First-principles data

We ran PET-MAD-S 1.6+D3(BJ) (machine-learned potential) on magnesium aluminate spinel (space group Fd-3m) (-0.8% biaxial strain in the (111) plane) and found that its strain-induced change in total energy is 1.774 meV/atom and its half-trace of the in-plane stress tensor (compression negative) is -3.785 GPa.
We ran PET-MAD-S 1.6 (machine-learned potential) on CaCd2PdPt (space group Cmcm) and found that its bulk modulus is 84 GPa.
When AgW7 (space group C2/m) is calculated with SevenNet-0 (machine-learned potential), the volume is 16.3 Å³ per atom.
We ran optPBE-vdW on Ce3O8Sn (space group Pm-3m) and found that its enthalpy of formation is -3.09 eV per atom.